Computed values

Co1 Rb1 S3 U1 in #63 by r2SCAN -> DOS(EF) 0.26 per eV per atom, bare Sommerfeld coefficient 3.66 mJ/(mol K²)
As4 Be1 Ge2 Zn1 in #82, Fe_Zn center by HSE06 -> (-/0) thermodynamic transition level above the valence band edge 1.16 eV, (-/0) thermodynamic transition level below the conduction band edge 0.15 eV